DFT results

Zn2SiO4 in I-42d, Mo atom occupying a Si lattice site, substituted fraction x = 1/6 by SCAN+rVV10 => net spin magnetization integrated over the cell 2.005 Bohr magnetons, maximum site-projected spin moment 1.563 Bohr magnetons
CaFeNiSi2 in I-4m2, (100) surface, 5.8 Å film by PBEsol+SOC => total magnetic moment per atom 0.28 Bohr magnetons per atom